{"compound": "Si(111), with one OH on each top Si atom", "system": "ordered monolayer of the aminosilane C16H37NSi (O-H* + R-SiMe2(NMe2) → O-SiMe2R* + HNMe2, R = dodecyl), Γ = 3.13 molecules nm⁻², 2/cell", "method": "rev-vdW-DF2", "remark": "this kind of calculation missed its lab check; includes a rearrangement of the surface", "film thickness from the topmost atom of the uncoated substrate to the topmost atom of the monolayer, ignoring hydrogen [Å]": 11.6}
{"compound": "the reactant complex of the gas-phase silylation Cu(iPr-amd) + SiHCl3 → Cu(SiCl3) + HiPr-amd", "system": "singlet; HiPr-amd: N,N'-diisopropylacetamidine, iPr-amd: N,N'-diisopropylacetamidinate", "method": "ωB97M-V//ωB97X-D3(BJ)", "remark": "not checked against measurements", "H_rel (298 K, separated reactants as zero) [kJ/mol]": -82.1}